Calculated properties

Nb6Mo5Cu (space group Immm), (001) surface, 13.5 Å film / GGA-PBEsol / density of states within about 0.2 eV of the Fermi level 0.867 states/eV per atom
Fe2CoNi3 (space group P-3m1), (11-20) surface, 7.4 Å film / HSE (remark: doubtful: the cells may be in different spin or electronic states, so their differences needn't come from the stated change) / density of states within about 0.2 eV of the Fermi level 0.250 states/eV per atom / spin polarisation near the Fermi level 10.52 % / largest spin moment on one atom 3.423 μB
Ta<sub>2</sub>CSeTe (space group P3m1, no. 156), sheet, layer count 1 / HSE06+D3(BJ) / density of states within about 0.2 eV of the Fermi level 0.173 states/eV per atom
ZrTiGeSi<sub>3</sub> (space group C2, no. 5), (100) face, film 6.5 angstroms in thickness / r2SCAN+rVV10 / density of states within about 0.2 eV of the Fermi level 0.545 states/eV per atom
YPdGa (space group Pnma, no. 62), (001) face, film 11.3 angstroms in thickness / r2SCAN+SOC / density of states within about 0.2 eV of the Fermi level 0.628 states/eV per atom
TaRu<sub>2</sub> (space group I4<sub>1</sub>/amd, no. 141), (001) face, film 18.0 angstroms in thickness / BEEF-vdW / density of states within about 0.2 eV of the Fermi level 0.951 states/eV per atom
Y<sub>3</sub>Cu<sub>2</sub> (space group Cmmm, no. 65), (100) face, film 8.9 angstroms in thickness / optB88-vdW / density of states within about 0.2 eV of the Fermi level 1.290 states/eV per atom
IrB<sub>2</sub> (space group Pmmn, no. 59), (100) face, film 7.8 angstroms in thickness / GGA-PBEsol / density of states within about 0.2 eV of the Fermi level 0.229 states/eV per atom